crystal, space group, functional, result
tetragonal Cs2GeCl4, I4/mmm, r²SCAN + spin-orbit coupling, valence spin splitting 0.00 meV; valence spin splitting coefficient α 0.00 eV Å; conduction spin splitting 0.00 meV; conduction spin splitting coefficient α 0.00 eV Å
monoclinic Ca7V3N9, P2_1/m, DFT (r2SCAN), mean Bader basin volume (Ca) 12.6 Å³; mean Bader basin volume (V) 8.4 Å³; mean Bader basin volume (N) 17.3 Å³
C2H2K2N8O5, Pnna, r²SCAN+rVV10, mean Bader charge (K) 0.89 e; mean Bader charge (C) 1.50 e; mean Bader charge (O) -0.71 e; mean Bader charge (N) -0.31 e; mean Bader charge (H) 0.61 e
monoclinic C13H9N3O, Cc, r²SCAN+rVV10 shifted to the HSE06 gap, refractive index at 589 nm (at 32° from c) 1.56; refractive index at 589 nm (along b) 1.96; refractive index at 589 nm (at 32° from a) 3.91
tetragonal Y2Pt4Al3Si, P-4m2, DFT (r2SCAN), resistivity times mean free path along worst axis 55.7 ×10⁻¹⁶ Ω m²
tetragonal ordered Hf0.8Zr0.2Rh, P4/mmm, DFT (r2SCAN), nearest neighbours (Hf–Rh) 2.75 Å; nearest neighbours (Zr–Rh) 2.95 Å
rhombohedral Ru(CO)3(BF4)2·3H2O, R-3, r²SCAN+rVV10, nearest neighbours (H–O) 0.98 Å; nearest neighbours (C–O) 1.13 Å; nearest neighbours (B–F) 1.38 Å; nearest neighbours (Ru–C) 1.89 Å
tetragonal SrCr2P2, I4/mmm, DFT (r2SCAN), bulk modulus 65 GPa